{"compound": "reaction Al(CH3)* → Al* + CH3* on Al-terminated D023-ZrAl3(110)", "method": "r2SCAN+rVV10//rev-vdW-DF2", "remark": "this method puts whole depositions too far uphill", "reaction energy relative to isolated adsorbed species, without coadsorbate interactions [eV]": 0.23}